DFT results

amorphous Ta₃N₅ network, reaction Ta-N + HCl → Ta-Cl + H-N of one molecule with one Ta-N bond, at one 1.94 Å bond picked for a low product, with the attacked Ta bonded to 5 N, and the leaving N to 3 Ta at angles of 100° and 102° to the bond, before the molecule comes by r2SCAN+rVV10 (remark: a learned potential made the glass) → net Bader charge of the tantalum atom under attack 2.56 e, QTAIM charge of the leaving N atom -1.41 e